Computed values

Within Eliashberg theory (on r2SCAN's linear response, with PBEsol's spin-orbit correction), hexagonal Mg7Sn (#187) is found to have a λ⟨ω²⟩ of 138.2 meV² and an ω_log (r2SCAN, with any SOC correction) of 12.4 meV. orthorhombic NbRu6Sc5 (#71) was studied in r2SCAN, where its λ⟨ω²⟩ equals 126 meV² and its ω_log (r2SCAN, with any SOC correction) equals 19.6 meV.